{"formula": "solid Cr(C5H5)(CO)3H", "case": "molecular crystal, space group P21/c, 4 formula units per primitive cell", "xc": "rev-vdW-DF2", "remark": "this method missed its lab check on differences between like compounds; probably too high, as the crystal has no thermal expansion or disorder", "subl. entropy (298 K, 1 bar) [J/(mol K)]": 195}
{"formula": "sublimation Ga2(tBu)4(CH5N2)2(s) → Ga2(tBu)4(CH5N2)2(g) (CH5N2 has SMILES C[N-]N)", "case": "molecular crystal (hypothetical), prototype: Al analogue, space group: P21/c, f.u. per primitive cell: 2, disorder: approximated by an ordered model", "xc": "rev-vdW-DF2", "remark": "this method missed its lab check on differences between like compounds; probably too high, as the crystal has no thermal expansion or disorder", "subl. entropy (298 K, 1 bar) [J/(mol K)]": 235}